Simulation summary

crystal & symmetry & theory & remark & incompressibility [GPa] \\
\hline
YAlGa & P-6m2, hexagonal & GAM & doubtful: it relaxed to a cell whose proportions differ from the given one's by over 8% & 89 \\